r2SCAN predicts that the (11-24) face of potassium gold telluride KAuTe (P63/mmc) has an ionization energy of 4.04 eV.